Calculated properties

- a-SiO2 carrying 1.4 free OH nm⁻², ligand transfer O* + SiF4 → O-SiF3* + F*, which hands F to a top Si atom (originally bonded to 4 O), A = 1.45 nm² per surface cell: r²SCAN+rVV10 (remark: one patch of a glass that a learned potential made; the site is in a strained three-membered ring; the surface is metastable, as it has a lower form) F-Si distance at the transition state (a bond that the reaction forms) 2.11 Å, Si-O distance at the transition state (a bond that the reaction forms) 1.85 Å, Si-F distance at the transition state (a bond that the reaction breaks) 1.71 Å, lower bound on the transition state's imaginary frequency 178 cm-1